Calculated properties

Crystal & Symmetry & Case & Method & Remark & ΔE$_{f}$ [eV] \\
\hline
Sr$_{2}$HfTiO$_{6}$ (strontium hafnium titanium oxide) & #87 & neutral vacant Hf site, vs. pure elements, 40 atoms/cell & DFT-PBEsol & - & 16.2 \\
ordered Si$_{0.125}$Ge$_{0.875}$ & #156 & neutral antisite Si on the Ge sublattice (site 7 of 7), Ge-rich limit, 32-atom supercell & DFT-r2SCAN & - & -0.2 \\
HfSSe & - & neutral vacant Hf site in a sheet, vs. pure elements, 36 atoms/cell & SevenNet-l3i5+D3(BJ) (machine-learned potential) & - & 7.5 \\
CdZnSSe & P3m1 & neutral Se vacancy (next to 4 Cd), 32-atom cell, from the pure elements & PET-OMat-S (machine-learned potential) & - & 2.1 \\
GaAl$_{3}$As$_{3}$Bi & #160 & neutral vacant Ga site, vs. pure elements, 32 atoms/cell & DFT-r2SCAN & - & 3.1 \\
TiRuO$_{4}$ (titanium ruthenium oxide) & #113 & neutral vacant O site (next to 1 Ru and 2 Ti), vs. pure elements, 24 atoms/cell & DFT-PBEsol & - & 3.1 \\
MgAl$_{2}$S$_{4}$ (magnesium aluminum sulfide) & #227 & neutral antisite Al on the Mg sublattice, vs. pure elements, 28 atoms/cell & LAK & doubtful: it includes the strain energy of another functional's geometry & 2.4 \\
TiNb$_{2}$MoN$_{4}$ (titanium niobium molybdenum nitride) & #187 & neutral vacant Nb site, vs. pure elements, 32 atoms/cell & DFT-PBE & - & 2.0 \\
FeNiB2 & I-4m2 & neutral B vacancy (site 2 of 2), 32-atom cell, from the pure elements & DFT-PBEsol & - & 1.0 \\
ordered Ga$_{1.5}$Al$_{0.5}$O$_{3}$ & #146 & neutral vacant Ga site (site 1 of 3), vs. pure elements, 40 atoms/cell & PBE+D3 & doubtful: it includes the strain energy of another functional's geometry & 8.7 \\
La$_{3}$CuGeSe$_{7}$ & #173 & neutral Cu interstitial, vs. pure elements, 24 atoms/cell & MACE-MPA-0+D3(BJ) (machine-learned potential) & - & 0.8 \\
Bi1 Ge1 Sb1 Te4 & No. 12 & neutral O$_{\mathrm{i}}$ center, 42-atom cell, from the pure elements & DFT-r2SCAN & doubtful: it includes the strain energy of another functional's geometry & -0.9 \\
HfZrGe$_{2}$O$_{8}$ & #82 & neutral vacant Ge site (site 1 of 2), vs. pure elements, 24 atoms/cell & SevenNet-0 (machine-learned potential) & - & 10.9 \\
La-Y compound LaY & #160 & neutral vacant La site (site 2 of 3), Y-rich limit, 24-atom supercell & DFT-r2SCAN & - & 2.1 \\
GeSi3O8 & C2/m & neutral Si vacancy (site 1 of 2), 36-atom cell, from the pure elements & MACE-MPA-0 (machine-learned potential) & - & 13.4 \\
Na2LiSbO4 & P-6m2 & neutral Na-on-Li antisite, under -1% of biaxial strain in the (0001) plane (on the ordered crystal's own axes), 32-atom cell, from the pure elements & revTPSS & doubtful: it includes the strain energy of another functional's geometry & 0.9 \\
ordered Sc$_{0.25}$Al$_{0.75}$N & #221 & neutral vacant N site (next to 4 Al and 2 Sc), vs. pure elements, 32 atoms/cell & DFT-r2SCAN & - & 4.8 \\
ordered MoS$_{0.25}$Se$_{1.75}$ & #156 & neutral H interstitial, vs. pure elements, 36 atoms/cell & PET-OMat-S+D3(BJ) (machine-learned potential) & - & 0.4 \\
Mn$_{2}$OS & #166 & neutral vacant Mn site, vs. pure elements, 28 atoms/cell & DFT (LDA) & not the ground state; doubtful: it includes the strain energy of another functional's geometry & -0.7 \\
InCu$_{7}$O$_{4}$ (indium copper oxide) & #10 & neutral vacant Cu site (site 2 of 4), vs. pure elements, 24 atoms/cell & DFT (LDA) & doubtful: it includes the strain energy of another functional's geometry & 0.1 \\
As4P & Cm & neutral P-on-As antisite (site 8 of 8), 30-atom cell, P-rich & DFT-PBE & doubtful: it includes the strain energy of another functional's geometry & 0.0 \\
In3GaP4 & Amm2 & neutral P vacancy (next to 1 Ga and 3 In), 32-atom cell, from the pure elements & DFT (LDA) & doubtful: it includes the strain energy of another functional's geometry & 2.6 \\
A15 Nb$_{3}$Ir & - & neutral vacant Ir site, Nb-rich limit, 32-atom supercell & DFT-r2SCAN & - & 3.6 \\
tetragonal Al$_2$GaInN$_4$ & I$\bar{4}$ & neutral Ga on the In site, pure-element reservoirs, 32-atom supercell & PET-OMat-S (machine-learned potential) & - & -1.1 \\